First-principles data

Q: What does r²SCAN+rVV10 give for C$_2$H$_2$N$_{10}$Rb$_2$ [P2$_1$/c, #14]?
A: The H 1s orbital occupancy per atom is 0.5 and the occupied H 1s band centre relative to the VBM is -7.31 eV.

Task: estimate the r²SCAN+rVV10 result for Bi1 P1 Sb1 [P-1, #2].
Answer: Bi 6s orbital occupancy per atom 1.9, bismuth 6s band centre (filled states only, Fermi level at zero) -11.19 eV, Bi 6p orbital occupancy per atom 3.0, bismuth 6p band centre (filled states only, Fermi level at zero) -3.31 eV, Sb 5s orbital occupancy per atom 1.8 and antimony 5s band centre (filled states only, Fermi level at zero) -9.41 eV

Q: What does r2SCAN give for ZrAu4Al3 [R-3m]?
A: The Zr 4d orbital occupancy per atom is 3.2, the zirconium 4d band centre (filled states only, Fermi level at zero) is -2.48 eV, the Au 5d orbital occupancy per atom is 9.6, the gold 5d band centre (filled states only, Fermi level at zero) is -5.75 eV, the Al 3p orbital occupancy per atom is 2.4 and the aluminum 3p band centre (filled states only, Fermi level at zero) is -4.47 eV.

Q: What does r²SCAN+rVV10 give for C$_{14}$H$_{11}$BrClNO [P-1, #2]?
A: The N 2p orbital occupancy per atom is 3.5, the occupied N 2p band centre relative to the VBM is -4.25 eV, the Br 4p orbital occupancy per atom is 5.0, the occupied Br 4p band centre relative to the VBM is -2.79 eV, the Cl 3p orbital occupancy per atom is 5.1 and the occupied Cl 3p band centre relative to the VBM is -3.61 eV.

Q: What does r2SCAN give for Cu1 Pa1 S4 Tl1 [P2$_1$/m, #11]?
A: The Tl 6s orbital occupancy per atom is 1.9, the thallium 6s band centre (filled states only, Fermi level at zero) is -4.66 eV, the Tl 6p orbital occupancy per atom is 0.8, the Cu 3d orbital occupancy per atom is 9.6, the copper 3d band centre (filled states only, Fermi level at zero) is -2.85 eV and the Pa 6d orbital occupancy per atom is 2.7.

Task: estimate the r2SCAN result for N4 Sc3 Ta1 [Cmmm, #65].
Answer: Sc 3d orbital occupancy per atom 1.5, scandium 3d band centre (filled states only, Fermi level at zero) -4.25 eV, Ta 5d orbital occupancy per atom 3.0, tantalum 5d band centre (filled states only, Fermi level at zero) -4.76 eV, N 2p orbital occupancy per atom 4.2 and nitrogen 2p band centre (filled states only, Fermi level at zero) -4.90 eV

Task: estimate the r²SCAN+rVV10 result for C$_{10}$H$_8$Br$_2$N$_2$Pd [C2/c, #15].
Answer: C 2p orbital occupancy per atom 2.7, occupied C 2p band centre relative to the VBM -5.31 eV, Br 4p orbital occupancy per atom 5.5 and occupied Br 4p band centre relative to the VBM -1.28 eV

Q: What does r²SCAN+U give for Co1 O3 Tm1 [Pnma, #62]?
A: The Tm 5d orbital occupancy per atom is 1.2, the occupied Tm 5d band centre relative to the VBM is -3.29 eV, the Co 3d orbital occupancy per atom is 7.2, the occupied Co 3d band centre relative to the VBM is -2.19 eV, the O 2p orbital occupancy per atom is 5.0 and the occupied O 2p band centre relative to the VBM is -2.71 eV.

Q: What does r²SCAN+rVV10 give for K1 Li1 Se3 Ti1 [C2/c, #15]?
A: The K 3p orbital occupancy per atom is 6.0, the occupied K 3p band centre relative to the VBM is -13.65 eV, the Ti 3d orbital occupancy per atom is 2.6, the occupied Ti 3d band centre relative to the VBM is -2.56 eV, the Se 4p orbital occupancy per atom is 4.9 and the occupied Se 4p band centre relative to the VBM is -2.32 eV.

Q: What does r2SCAN give for Au1 Ga3 Sc6 [P2$_1$/m, #11]?
A: The Ga 4p orbital occupancy per atom is 2.6 and the gallium 4p band centre (filled states only, Fermi level at zero) is -2.14 eV.

Q: What does r²SCAN+U give for Mn1 O6 Pb2 Pu1 [C2/m, #12]?
A: The Pb 6s orbital occupancy per atom is 1.8, the occupied Pb 6s band centre relative to the VBM is -5.72 eV, the Pb 6p orbital occupancy per atom is 0.9, the occupied Pb 6p band centre relative to the VBM is -3.19 eV, the Mn 3d orbital occupancy per atom is 4.9 and the occupied Mn 3d band centre relative to the VBM is -3.47 eV.

Task: estimate the r2SCAN result for Bi1 La3 O14 Pb4 [C2, #5].
Answer: Pb 6s orbital occupancy per atom 0.9, occupied Pb 6s band centre relative to the VBM -6.77 eV, Pb 6p orbital occupancy per atom 0.9, occupied Pb 6p band centre relative to the VBM -3.20 eV, La 5d orbital occupancy per atom 1.1 and occupied La 5d band centre relative to the VBM -2.22 eV

Task: estimate the r2SCAN result for Ca2 Na3 O6 Ta1 [C2/m, #12].
Answer: Ta 5d orbital occupancy per atom 2.4, occupied Ta 5d band centre relative to the VBM -2.83 eV, O 2p orbital occupancy per atom 5.2 and occupied O 2p band centre relative to the VBM -1.36 eV

Task: estimate the r2SCAN result for Co1 Sb1 Sn1 [Pmn2$_1$, #31].
Answer: Co 3d orbital occupancy per atom 8.0, cobalt 3d band centre (filled states only, Fermi level at zero) -1.59 eV, Sn 5s orbital occupancy per atom 1.6, tin 5s band centre (filled states only, Fermi level at zero) -6.89 eV, Sn 5p orbital occupancy per atom 2.6 and tin 5p band centre (filled states only, Fermi level at zero) -2.97 eV

Q: What does r²SCAN+rVV10 give for Ag2 Cl2 I1 [Immm, #71]?
A: The Ag 4d orbital occupancy per atom is 9.7, the silver 4d band centre (filled states only, Fermi level at zero) is -3.19 eV, the I 5p orbital occupancy per atom is 5.2, the iodine 5p band centre (filled states only, Fermi level at zero) is -2.64 eV, the Cl 3p orbital occupancy per atom is 5.6 and the chlorine 3p band centre (filled states only, Fermi level at zero) is -2.89 eV.

Q: What does r²SCAN+rVV10 give for Ce1 Na2 Te4 Y1 [P2/m, #10]?
A: The Te 5p orbital occupancy per atom is 4.8 and the occupied Te 5p band centre relative to the VBM is -2.30 eV.

Q: What does r2SCAN give for CsInP2O7 [P21/c]?
A: The P 3p orbital occupancy per atom is 1.1, the occupied P 3p band centre relative to the VBM is -5.03 eV, the O 2p orbital occupancy per atom is 5.0 and the occupied O 2p band centre relative to the VBM is -2.60 eV.

Q: What does r²SCAN+U give for Al1 Mn2 O6 [P-31m, #162]?
A: The Mn 3d orbital occupancy per atom is 4.8, the manganese 3d band centre (filled states only, Fermi level at zero) is -4.38 eV, the Al 3p orbital occupancy per atom is 0.6, the aluminum 3p band centre (filled states only, Fermi level at zero) is -4.87 eV, the O 2p orbital occupancy per atom is 4.9 and the oxygen 2p band centre (filled states only, Fermi level at zero) is -3.37 eV.

Task: estimate the r²SCAN+rVV10 result for C9H10N4O2S [P-1].
Answer: N 2p orbital occupancy per atom 3.2, occupied N 2p band centre relative to the VBM -6.33 eV, S 3p orbital occupancy per atom 4.4 and occupied S 3p band centre relative to the VBM -1.29 eV

Q: What does r²SCAN+U give for Mn1 O4 Sn1 [I4$_1$md, #109]?
A: The Mn 3d orbital occupancy per atom is 4.7, the occupied Mn 3d band centre relative to the VBM is -4.20 eV, the Sn 5s orbital occupancy per atom is 0.6, the occupied Sn 5s band centre relative to the VBM is -6.85 eV, the Sn 5p orbital occupancy per atom is 0.8 and the occupied Sn 5p band centre relative to the VBM is -4.38 eV.

Task: estimate the r2SCAN result for In1 S5 Sc1 Sr2 [Cmc2$_1$, #36].
Answer: Sc 3d orbital occupancy per atom 1.6, In 5s orbital occupancy per atom 0.9, occupied In 5s band centre relative to the VBM -6.45 eV, In 5p orbital occupancy per atom 1.6, S 3p orbital occupancy per atom 5.0 and occupied S 3p band centre relative to the VBM -1.80 eV

Task: estimate the r²SCAN+U result for Mn2 O24 P6 Ti1 V3 [P1, #1].
Answer: P 3p orbital occupancy per atom 1.0, occupied P 3p band centre relative to the VBM -6.94 eV, O 2p orbital occupancy per atom 5.0 and occupied O 2p band centre relative to the VBM -4.72 eV

Q: What does r2SCAN give for O6 Sb1 Sr2 Tl1 [P2$_1$/c, #14]?
A: The Tl 6s orbital occupancy per atom is 0.8, the occupied Tl 6s band centre relative to the VBM is -5.47 eV, the Tl 6p orbital occupancy per atom is 0.7, the occupied Tl 6p band centre relative to the VBM is -2.86 eV, the Sb 5s orbital occupancy per atom is 0.7 and the occupied Sb 5s band centre relative to the VBM is -7.33 eV.

Task: estimate the r2SCAN result for Sc3Ni2RuGa3 [P-62m].
Answer: Sc 3d orbital occupancy per atom 1.9, scandium 3d band centre (filled states only, Fermi level at zero) -2.06 eV, Ni 3d orbital occupancy per atom 8.9, nickel 3d band centre (filled states only, Fermi level at zero) -1.93 eV, Ru 4d orbital occupancy per atom 7.5 and ruthenium 4d band centre (filled states only, Fermi level at zero) -2.19 eV

Task: estimate the r2SCAN result for Ho2 O6 S1 [C2/c, #15].
Answer: Ho 5d orbital occupancy per atom 1.2, occupied Ho 5d band centre relative to the VBM -2.39 eV, S 3p orbital occupancy per atom 1.2, occupied S 3p band centre relative to the VBM -7.05 eV, O 2p orbital occupancy per atom 4.9 and occupied O 2p band centre relative to the VBM -2.77 eV

Task: estimate the r2SCAN result for Ca8NiIn2 [C2/m].
Answer: Ni 3d orbital occupancy per atom 9.1, nickel 3d band centre (filled states only, Fermi level at zero) -1.46 eV, In 5s orbital occupancy per atom 1.7, indium 5s band centre (filled states only, Fermi level at zero) -5.18 eV, In 5p orbital occupancy per atom 3.9 and indium 5p band centre (filled states only, Fermi level at zero) -1.12 eV

Task: estimate the r2SCAN result for Ag2 Mg1 Y3 [P4/mmm, #123].
Answer: Y 4d orbital occupancy per atom 2.2, yttrium 4d band centre (filled states only, Fermi level at zero) -1.56 eV, Ag 4d orbital occupancy per atom 9.7 and silver 4d band centre (filled states only, Fermi level at zero) -5.20 eV

Q: What does r2SCAN give for Fe3 Ni4 Pt1 [Pmma, #51]?
A: The Fe 3d orbital occupancy per atom is 6.6, the iron 3d band centre (filled states only, Fermi level at zero) is -3.17 eV, the Ni 3d orbital occupancy per atom is 8.8, the nickel 3d band centre (filled states only, Fermi level at zero) is -2.22 eV, the Pt 5d orbital occupancy per atom is 9.0 and the platinum 5d band centre (filled states only, Fermi level at zero) is -4.27 eV.

Task: estimate the r²SCAN+rVV10 result for Ac1 Cs5 O4 [C2/m, #12].
Answer: O 2p orbital occupancy per atom 5.2 and occupied O 2p band centre relative to the VBM -0.83 eV

Q: What does r²SCAN+rVV10 give for C35H30BrFN4O4 [P1]?
A: The N 2p orbital occupancy per atom is 3.3, the occupied N 2p band centre relative to the VBM is -5.31 eV, the Br 4p orbital occupancy per atom is 5.0, the occupied Br 4p band centre relative to the VBM is -2.49 eV, the F 2p orbital occupancy per atom is 5.3 and the occupied F 2p band centre relative to the VBM is -6.11 eV.

Q: What does r2SCAN give for CaAsP [C2]?
A: The As 4s orbital occupancy per atom is 1.7, the occupied As 4s band centre relative to the VBM is -11.06 eV, the As 4p orbital occupancy per atom is 3.8, the occupied As 4p band centre relative to the VBM is -3.33 eV, the P 3p orbital occupancy per atom is 3.9 and the occupied P 3p band centre relative to the VBM is -3.47 eV.

Task: estimate the r2SCAN result for VPt12Zn3 [P4/mmm].
Answer: V 3d orbital occupancy per atom 3.8, vanadium 3d band centre (filled states only, Fermi level at zero) -2.35 eV, Pt 5d orbital occupancy per atom 9.0, platinum 5d band centre (filled states only, Fermi level at zero) -3.49 eV, Zn 3d orbital occupancy per atom 10 and zinc 3d band centre (filled states only, Fermi level at zero) -7.08 eV